Computed values

According to TASK, an O vacancy with added N near the interface of amorphous HfO2 on amorphous In2O3 (2.0 Å into the amorphous HfO2 from interface 1) (remark: one site in one model; a metastable level in HSE06; the same calculation in HSE06 missed its lab check) has a defect level (0/-1) above EV of a-In2O3 of 1.17 eV.